{"formula": "monoclinic (P21/c) ZrO2 with Al on 12.5% of the cation sites and compensating vacancies on 3.12% of the O sites", "case": "stress-free, one quasi-random Zr28Al4O62 cell", "xc": "r2SCAN+rVV10", "unit-cell angle β [degrees]": 98.9, "volume per cation site [Å³]": 34.11}
{"formula": "monoclinic (P21/c) ZrO2 with Se on 6.25% of the anion sites", "case": "fully relaxed Zr32O60Se4 supercell", "xc": "r2SCAN+rVV10", "unit-cell angle β [degrees]": 98.8, "volume per cation site [Å³]": 36.12}
{"formula": "vacancy-compensated In-doped Hf0.5Zr0.5O2 (monoclinic, P21/c) with 12.5% In on cation sites and 3.12% vacancies on O sites", "case": "stress-free, Hf14Zr14In4O62 SQS supercell, one configuration", "xc": "r2SCAN+rVV10", "unit-cell angle β [degrees]": 99.0, "volume per cation site [Å³]": 34.98}
{"formula": "m-phase HfO2 (P21/c) containing aluminum at 12.5% and niobium at 12.5% of all cations", "case": "stress-free, Hf24Al4Nb4O64 SQS supercell, one configuration", "xc": "r2SCAN+rVV10", "unit-cell angle β [degrees]": 98.4, "volume per cation site [Å³]": 33.29}
{"formula": "vacancy-compensated Al-doped ZrO2 (monoclinic, P21/c) with 18.8% Al on cation sites and 4.69% vacancies on O sites", "case": "stress-free, Zr26Al6O61 SQS supercell, one configuration", "xc": "r2SCAN+rVV10", "unit-cell angle β [degrees]": 98.2, "volume per cation site [Å³]": 33.72}
{"formula": "m-HfO2 (space group P21/c) with substitutional Sc at 3.12% of cation sites and H at 1.56% of anion sites", "case": "stress-free, Hf31ScO63H SQS supercell, one configuration", "xc": "r2SCAN+rVV10", "unit-cell angle β [degrees]": 99.4, "volume per cation site [Å³]": 34.23}
{"formula": "monoclinic (P21/c) Hf0.5Zr0.5O2 with Ge on 3.12% of the cation sites and Ti on 3.12% of the cation sites", "case": "stress-free, one quasi-random Hf15Zr15GeTiO64 cell", "xc": "r2SCAN+rVV10", "unit-cell angle β [degrees]": 99.0, "volume per cation site [Å³]": 34.42}
{"formula": "monoclinic (P21/c) ZrO2 with N on 1.56% of the anion sites and F on 1.56% of the anion sites", "case": "fully relaxed Zr32O62NF supercell", "xc": "r2SCAN+rVV10", "unit-cell angle β [degrees]": 99.3, "volume per cation site [Å³]": 35.16}
{"formula": "vacancy-compensated Sr-doped Hf0.5Zr0.5O2 (monoclinic, P21/c) with 3.12% Sr on cation sites and 1.56% vacancies on O sites", "case": "epitaxial constraint: polar phase (001), biaxial strain 0%, orientation of lowest energy for this phase, 1 SQS, Zr16Hf15SrO63", "xc": "r2SCAN+rVV10", "unit-cell angle β [degrees]": 98.5, "volume per cation site [Å³]": 34.64, "mean in-plane stress (tensile positive) [GPa]": -0.9}
{"formula": "vacancy-compensated Sc-doped HfO2 (monoclinic, P21/c) with 6.25% Sc on cation sites and 1.56% vacancies on O sites", "case": "epitaxial constraint: polar phase (001), biaxial strain +1%, orientation of lowest energy for this phase, 1 SQS, Hf30Sc2O63", "xc": "r2SCAN+rVV10", "unit-cell angle β [degrees]": 99.1, "volume per cation site [Å³]": 34.42, "mean in-plane stress (tensile positive) [GPa]": 3.4}
{"formula": "HfO2 with the monoclinic P21/c crystal structure", "case": "epitaxial constraint: polar phase (101), biaxial strain -2%, orientation chosen by lowest energy for this phase", "xc": "r2SCAN+rVV10", "remark": "the monoclinic phase is strongly distorted", "unit-cell angle β [degrees]": 96.1, "volume per cation site [Å³]": 34.62, "mean in-plane stress (tensile positive) [GPa]": -1.2}
{"formula": "monoclinic (P21/c) ZrO2 with Lu on 18.8% of the cation sites and compensating vacancies on 4.69% of the O sites", "case": "stress-free, one quasi-random Zr26Lu6O61 cell", "xc": "r2SCAN+rVV10", "remark": "the monoclinic phase is strongly distorted", "unit-cell angle β [degrees]": 98.1, "volume per cation site [Å³]": 35.46}
{"formula": "P21/c ZrO2 co-doped with 6.25% Gd and 6.25% Sc on the cation sublattice, charge-compensated by vacancies on 3.12% of O sites", "case": "stress-free, Zr28Gd2Sc2O62 SQS supercell, one configuration", "xc": "r2SCAN+rVV10", "unit-cell angle β [degrees]": 98.7, "volume per cation site [Å³]": 35.43}
{"formula": "P21/c Hf0.5Zr0.5O2 co-doped with 6.25% Y and 6.25% Gd on the cation sublattice, charge-compensated by vacancies on 3.12% of O sites", "case": "stress-free, Hf14Zr14Y2Gd2O62 SQS supercell, one configuration", "xc": "r2SCAN+rVV10", "unit-cell angle β [degrees]": 98.8, "volume per cation site [Å³]": 35.39}
{"formula": "monoclinic (P21/c) ZrO2 with Ge on 18.8% of the cation sites", "case": "stress-free, one quasi-random Zr26Ge6O64 cell", "xc": "r2SCAN+rVV10", "remark": "the monoclinic phase is strongly distorted", "unit-cell angle β [degrees]": 97.4, "volume per cation site [Å³]": 34.25}
{"formula": "vacancy-compensated Mg-doped Hf0.5Zr0.5O2 (monoclinic, P21/c) with 9.38% Mg on cation sites and 4.69% vacancies on O sites", "case": "stress-free, Zr15Hf14Mg3O61 SQS supercell, one configuration", "xc": "r2SCAN+rVV10", "unit-cell angle β [degrees]": 99.1, "volume per cation site [Å³]": 34.41}